Simulation summary

Calculations on ThC [Cmcm, orthorhombic] with r²SCAN (remark: the magnetic order is undecided) yield a net spin moment of 0.19 μB per atom. With r2SCAN+rVV10, we obtain for La3CuO5 [P21/m] an atomic volume of 17.2 A^3/atom. With r2SCAN+rVV10, we obtain for Ni2TeS2 [P-3] an E_f of -0.39 eV/atom. Calculations on GeW2O6 [P21/c, monoclinic] with r²SCAN yield a ρ_calc of 6.87 g/cm3, an energy above the lowest-energy combination of other phases of 89 meV per atom, a cohesive energy of 6.08 eV/atom and an electronic density of states at the Fermi level N(EF) of 0.17 per eV per atom.